First-principles data

According to vdW-DF2, Ba2Au (P-3m1) (+3% shear strain between [11-20] and [0001]) has a lowest optical-branch frequency at the BZ center (negative for an imaginary mode) of 56.27 cm⁻¹. At the r2SCAN meta-GGA level, NiGe (P213) (on the lattice of NiSi) shows a lowest optical-branch frequency at the BZ center (negative for an imaginary mode) of 108.5 cm⁻¹. At the r2SCAN meta-GGA level, PbCaS2 (R-3m, No. 166) shows a lowest optical-branch frequency at the BZ center (negative for an imaginary mode) of 67.47 cm⁻¹, a direction-averaged lattice contribution to the thermal conductivity at room temperature of 2.416 W/mK, an in-plane (⊥ c) lattice thermal conductivity at room temperature of 2.537 W/mK, a κ_L along the c axis at room temperature of 2.174 W/mK and an isotropic average of the lattice thermal conductivity tensor at room temperature in the absence of isotopic disorder of 2.426 W/mK. According to SevenNet-l3i5 (machine-learned potential), CsK2Na2H5 (C2/m, No. 12) has a lowest optical-branch frequency at the BZ center (negative for an imaginary mode) of 48.25 cm⁻¹.